Calculated properties

| Formula | Case | Functional | Remark | Result |
|---|---|---|---|---|
| the aqueous cleavage of the Ge-O bond of Ge(OGeH3)2(OH)-OGeH3 (a cluster model of GeO2) by H2O2 (keeping its O-O bond) | 3 further explicit waters, etchant at 1 mol/L, associative path | ωB97M-V/C-PCM//B3LYP-D4 | this method missed its lab check | free energy of the pre-reaction complex with respect to the isolated reactants at 25 °C 28.8 kJ mol⁻¹; free energy of intermediate 1 (adduct) at 25 °C with respect to the separated reactants 63.9 kJ mol⁻¹; ΔG of the second intermediate vs. separated reactants (adduct, 25 °C) 35.0 kJ mol⁻¹; relative Gibbs energy of TS3 (Ge-O scission, 25 °C, separated reactants = 0) 45.9 kJ mol⁻¹; relative Gibbs energy of the post-reaction complex (25 °C, separated reactants as zero) 38.7 kJ mol⁻¹ |
| aqueous cleavage of the Ge-Si bond of Ge(OH)2-Si on an edge of a ten-atom cage cut from silicon and capped with H, as on a (100) face, with Si elsewhere (a cluster model of SiGe) by HF2⁻ | 3 additional explicit water molecules, 1 M etchant, associative mechanism | PBE0-D3(BJ)/SMD//B3LYP-D4 | this method missed its lab check | free energy of the pre-reaction complex with respect to the isolated reactants at 25 °C 15.5 kJ mol⁻¹; Gibbs free energy change at 25 °C from the separated reactants to transition state 1 (Ge-F bond-forming step) 52.7 kJ mol⁻¹; free energy of intermediate 1 (adduct) at 25 °C with respect to the separated reactants 42.5 kJ mol⁻¹; Gibbs energy of the Ge–Si cleavage transition state (TS2) at 25 °C measured from the reactants at infinite separation 107.9 kJ mol⁻¹; ΔG(IM2) relative to isolated reactants (bond cleaved, new group on central atom, T = 25 °C) 101.2 kJ mol⁻¹; ΔG(TS3, 3 H transfers) vs. separated reactants at 25 °C 116.2 kJ mol⁻¹ |
| aqueous etch step in which H2O cleaves the Ge-Ge bond of Ge(GeH3)3-GeH3 (cluster model of Ge) with assistance from H3PO4 | direct reaction in 1 M etchant without forming an adduct, 3 extra explicit solvent waters | PBE0-D3(BJ)/SMD//B3LYP-D4 | this method missed its lab check | free energy of the pre-reaction complex with respect to the isolated reactants at 25 °C 24.1 kJ mol⁻¹; Gibbs free energy of the first transition state (Ge-O bond formation and Ge-Ge bond cleavage) relative to the separated reactants at 25 °C 181.5 kJ mol⁻¹; ΔG(separated reactants → intermediate) at 25 °C, with the bond cleaved and a new substituent on the central atom 166.9 kJ mol⁻¹ |
| neutral Zr–O bond hydrolysis in Zr(OH)3–OZr(OH)3 (ZrO2 cluster model) in water | hydrolyzed in pure water, 6 more waters included explicitly | LC-ωPBE-D3(BJ)/SMD//B3LYP-D4 | this method missed its lab check; includes the metal's uptake of water; the metal may hold too few waters; forms with a further bridge, which can be much lower, were left out | free energy of the pre-reaction complex with respect to the isolated reactants at 25 °C -100.2 kJ mol⁻¹; G(TS) − ΣG(isolated reactants) for Zr–O bond cleavage at 25 °C -57.4 kJ mol⁻¹; relative Gibbs energy of the post-reaction complex (25 °C, separated reactants as zero) -70.9 kJ mol⁻¹ |
| the aqueous cleavage of the Ti-N bond of Ti(OH)3-NH2 (a cluster model of the oxidised surface of a nitride of Ti) by HF | 3 further explicit waters, etchant at 1 mol/L, a path on which the metal first binds the new group | LC-ωPBE-D3(BJ)/SMD//B3LYP-D4 | this method missed its lab check; includes the metal's uptake of water; the metal may hold too few waters | free energy of the pre-reaction complex with respect to the isolated reactants at 25 °C -21.3 kJ mol⁻¹; Gibbs free energy change at 25 °C from the separated reactants to transition state 1 (Ti-F bond-forming step) 0.7 kJ mol⁻¹; Gibbs energy of the Ti–N cleavage transition state (TS2) at 25 °C measured from the reactants at infinite separation -10.5 kJ mol⁻¹ |
| aqueous-phase Si–O bond cleavage by H2O in a Si(CH3)(OH)2-OSiH3 cluster model of low-k organosilicate glass | extra explicit H2O: 2, medium: pure water, mechanism: associative | LC-ωPBE-D3(BJ)/SMD//B3LYP-D4 | this method missed its lab check | free energy of the pre-reaction complex with respect to the isolated reactants at 25 °C 18.2 kJ mol⁻¹; free energy of TS1 with respect to the isolated reactants at 25 °C (Si–O formation with 2 H transfers) 109.8 kJ mol⁻¹; free energy of intermediate 1 (adduct) at 25 °C with respect to the separated reactants 110.1 kJ mol⁻¹; ΔG of the second intermediate vs. separated reactants (adduct, 25 °C) 60.8 kJ mol⁻¹; ΔG of TS3 vs. separated reactants (Si-O bond breaking, 3 H transfers, 25 °C) 115.9 kJ mol⁻¹; relative Gibbs energy of the post-reaction complex (25 °C, separated reactants as zero) 31.4 kJ mol⁻¹ |
| oxidative attack of H2SO5 on the Si–Ge bond of the Si(OH)3–GeH3 cluster model of SiGe in water | microsolvated by 3 additional waters, 1 M etchant with its components preassociated, oxidation via a stepwise route | LC-ωPBE-D3(BJ)/SMD//B3LYP-D4 | this method missed its lab check | free energy of the pre-reaction complex with respect to the isolated reactants at 25 °C 14.6 kJ mol⁻¹; free energy of TS1 with respect to the isolated reactants at 25 °C (Si–O formation with 2 H transfers) 59.8 kJ mol⁻¹; Gibbs free energy of the intermediate (adduct) relative to the separated reactants at 25 °C 56.1 kJ mol⁻¹; TS2 Gibbs energy relative to the reactant asymptote, Ge-O forming, Si-Ge breaking, O-O breaking, 2 H transfers, 25 °C 97.9 kJ mol⁻¹; relative Gibbs energy of the post-reaction complex (25 °C, separated reactants as zero) -471.7 kJ mol⁻¹ |
| aqueous-phase reaction of HF2⁻ with SiH(SiH3)2-SiH3 (Si cluster model) that breaks the Si-Si bond | etchant at 1 mol/L, no additional explicit waters, direct adduct-free path | PBE0-D3(BJ)/SMD//B3LYP-D4 | this method missed its lab check; with so few waters the separated reactants lie too high, so the etchant seems too reactive | free energy of the pre-reaction complex with respect to the isolated reactants at 25 °C 32.2 kJ mol⁻¹; Gibbs free energy of the first transition state (Si-F bond formation and Si-Si bond cleavage) relative to the separated reactants at 25 °C 91.9 kJ mol⁻¹; ΔG(separated reactants → intermediate) at 25 °C, with the bond cleaved and a new substituent on the central atom 89.0 kJ mol⁻¹; Gibbs energy ΔG of transition state 2 (transfer of hydrogen) relative to the infinitely separated reactants at 25 °C 89.1 kJ mol⁻¹; relative Gibbs energy of the post-reaction complex (25 °C, separated reactants as zero) -30.7 kJ mol⁻¹ |
| HF attack, with H3O⁺, on the Si-Si bond of Si(OH)F-Si in water, at an edge site of a ten-atom Si cluster capped with H that models a Si(100) surface | associative route in 1 M pre-associated etchant with 3 extra explicit solvent waters | PBE0-D3(BJ)/SMD//B3LYP-D4 | this method missed its lab check | free energy of the pre-reaction complex with respect to the isolated reactants at 25 °C 19.3 kJ mol⁻¹; ΔG_TS1 referenced to the separate reactants (Si–F bond making and H transfer, T = 25 °C) 61.2 kJ mol⁻¹; free energy of intermediate 1 (adduct) at 25 °C with respect to the separated reactants 42.9 kJ mol⁻¹; G(TS2) − G(separated reactants) for Si–Si cleavage with H transfer at 25 °C 91.3 kJ mol⁻¹; ΔG(IM2) relative to isolated reactants (bond cleaved, new group on central atom, T = 25 °C) 76.8 kJ mol⁻¹; relative Gibbs energy of the post-reaction complex (25 °C, separated reactants as zero) -64.2 kJ mol⁻¹ |
| oxidation of the Si–Si bond in the silicon cluster model Si(SiH3)F2-SiH3 by HO2⁻ in aqueous solution | 1 M etchant, +2 explicit H2O, multi-step oxidation | DLPNO-CCSD(T)/CBS//B3LYP-D4 plus ωB97M-V/SMD solvation | this method missed its lab check | free energy of the pre-reaction complex with respect to the isolated reactants at 25 °C 28.5 kJ mol⁻¹; Gibbs free energy of the intermediate (adduct) relative to the separated reactants at 25 °C -38.4 kJ mol⁻¹; ΔG‡ of TS2 for Si–O formation with Si–Si cleavage, O–O cleavage and H transfer at 25 °C, measured from the separated reactants -22.5 kJ mol⁻¹; relative Gibbs energy of the post-reaction complex (25 °C, separated reactants as zero) -598.3 kJ mol⁻¹ |
| cleavage of the Ge–Si bond by aqueous F⁻ in the Ge(SiH3)(OH)F-SiH3 cluster model of SiGe | 3 additional explicit water molecules, 1 M etchant, associative mechanism | ωB97M-V/C-PCM//B3LYP-D4 | this method missed its lab check | free energy of the pre-reaction complex with respect to the isolated reactants at 25 °C 24.3 kJ mol⁻¹; free energy of intermediate 1 (adduct) at 25 °C with respect to the separated reactants 9.5 kJ mol⁻¹; free energy of the second transition state with respect to the isolated reactants, Ge–O bond making and Ge–Si bond breaking, 25 °C 121.0 kJ mol⁻¹; ΔG(IM2) relative to isolated reactants (bond cleaved, new group on central atom, T = 25 °C) 109.5 kJ mol⁻¹; Gibbs free energy of TS3 (H transfer) relative to the separated reactants at 25 °C 110.1 kJ mol⁻¹; relative Gibbs energy of the post-reaction complex (25 °C, separated reactants as zero) -28.4 kJ mol⁻¹ |
| breaking of the Ga-O bond in a cluster model of Ga2O3, GaCl2(H2O)-OGa(OH)2(H2O), on reaction with H3PO4 in the aqueous phase | 3 extra explicit H2O, [etchant] = 1 M, incoming ligand coordinates to the metal first | ωB97M-V/C-PCM//B3LYP-D4 | this method missed its lab check; includes the metal's uptake of water; the metal may hold too few waters; forms with a further bridge, which can be much lower, were left out | free energy of the pre-reaction complex with respect to the isolated reactants at 25 °C -24.0 kJ mol⁻¹; Gibbs free energy change at 25 °C from the separated reactants to transition state 1 (Ga-O bond-forming step) -13.3 kJ mol⁻¹; Gibbs energy of the Ga–O cleavage transition state (TS2) at 25 °C measured from the reactants at infinite separation -6.0 kJ mol⁻¹; relative Gibbs energy of the post-reaction complex (25 °C, separated reactants as zero) -26.2 kJ mol⁻¹ |